| formula | symmetry | method | result |
|---|---|---|---|
| GeSb2Se4 | R-3m | r2SCAN+rVV10 | ΔE(VB1–VB2) 1.06 eV |
| C13H17N3O | P21 | r2SCAN+rVV10 | n(C 2p) per atom summed over filled states 2.8; occupied C 2p band center relative to the valence band maximum -5.20 eV; n(H 1s) per atom summed over filled states 0.7; occupied H 1s band center relative to the valence band maximum -5.58 eV; n(O 2p) per atom summed over filled states 4.5; occupied O 2p band center relative to the valence band maximum -3.87 eV |
| C13H8CuN4O6 | P-1 | r2SCAN+rVV10 shifted to the HSE06 gap | RI (long-wavelength limit) 2.04; clamped-ion dielectric permittivity ε(∞) 4.18; 589 nm refractive index 2.31; Δn (long-wavelength limit) 0.719; birefringence at a wavelength of 589 nm 1.006; lowest photon energy with direct absorption coefficient α_dir ≥ 1 μm⁻¹ 2.41 eV |
| Sr5N2S2 | C2/m | r2SCAN+rVV10 | E above hull 65 meV per atom; atomisation energy per atom 4.28 eV per atom; ρ 3.94 g/cm³ |